According to PBEsol, tetragonal CdZnGeSe4 (I-4) (-4.5% biaxial strain in the (001) plane) has a strain energy of 28.18 meV per atom and a mean in-plane normal stress in the tension-positive convention of -4.194 GPa.